Computed values

Compound	System	Theory	Remark	Result
a-SiO₂-coated a-InGaZnO₄ (model structure 2)	O vacancy with added N (charge +1; 2.2 Å into the amorphous InGaZnO4 from the interface; nearest its centre are N at 0.0 Å, O at 1.4 Å and Ga at 1.9 Å) in a stack	PBEsol on HSE06 geometries	atoms' shifts narrowly missed their lab check; one small model of the interface; includes a wider rearrangement of the stack; atoms move off their sites	defect-induced O 1s BE shift in the initial-state approximation (one atom, 1.4 Å from the defect center) 0.68 eV; defect-induced Ga 2p BE shift in the initial-state approximation (one atom, 1.9 Å from the defect center) 0.62 eV; defect-induced Zn 2p BE shift in the initial-state approximation (one atom, 2.0 Å from the defect center) 0.32 eV; defect-induced In 3d BE shift in the initial-state approximation (one atom, 2.2 Å from the defect center) 0.01 eV; defect-induced O 1s BE shift in the initial-state approximation (one atom, 2.8 Å from the defect center) 1.03 eV; defect-induced O 1s BE shift in the initial-state approximation (one atom, 2.9 Å from the defect center) 0.04 eV
SiO₂/4H-SiC(11̄00) interface	interstitial C (charge +1; spin moment 1 μB; 3.5 Å into the amorphous SiO2 from the interface; nearest its centre are C at 0.0 Å, O at 1.1 Å and O at 2.8 Å) in a stack	PBEsol on HSE06 geometries	atoms' shifts narrowly missed their lab check; one small model of the interface; atoms move off their sites	defect-induced O 1s BE shift in the initial-state approximation (one atom, 1.1 Å from the defect center) 1.64 eV; defect-induced O 1s BE shift in the initial-state approximation (one atom, 2.8 Å from the defect center) 0.28 eV; defect-induced O 1s BE shift in the initial-state approximation (one atom, 2.9 Å from the defect center) 1.16 eV; defect-induced O 1s BE shift in the initial-state approximation (one atom, 3.0 Å from the defect center) 0.54 eV; defect-induced O 1s BE shift in the initial-state approximation (one atom, 3.1 Å from the defect center) 0.46 eV; defect-induced O 1s BE shift in the initial-state approximation (one atom, 3.3 Å from the defect center) 0.82 eV
amorphous ZrO₂ on an amorphous Al₂O₃ substrate	O vacancy (charge +2; 5.6 Å into the amorphous ZrO2 from the interface; nearest its centre are O at 1.7 Å, Zr at 2.5 Å and O at 2.6 Å) in a stack	PBEsol on HSE06 geometries	atoms' shifts narrowly missed their lab check; one small model of the interface; includes a wider rearrangement of the stack	defect-induced O 1s BE shift in the initial-state approximation (one atom, 2.9 Å from the defect center) 0.25 eV; defect-induced O 1s BE shift in the initial-state approximation (one atom, 3.1 Å from the defect center) 0.09 eV; defect-induced Zr 3d BE shift in the initial-state approximation (one atom, 3.2 Å from the defect center) 0.26 eV; defect-induced O 1s BE shift in the initial-state approximation (one atom, 3.3 Å from the defect center) 0.30 eV; defect-induced O 1s BE shift in the initial-state approximation (one atom, 3.4 Å from the defect center) 0.16 eV; defect-induced O 1s BE shift in the initial-state approximation (one atom, 3.5 Å from the defect center) 0.13 eV